| crystal | space group | case | theory | calculated smallest valence-to-conduction band gap at the same k-point [eV] |
|---|---|---|---|---|
| Al3 As1 P2 | #156 | +2.4% biaxial strain in the (0001) plane, other dimensions held | PBE0@PBE | 3.519 |
| Al1 In1 O3 | #74 | +2% biaxial strain in the (010) plane | PBE | 1.497 |
| Mo1 O2 | - | atomically thin sheet, +1% biaxial strain in its plane | PBEsol | 1.744 |
| Al3 As1 Ga1 P3 | #25 | - | HSE06 | 2.259 |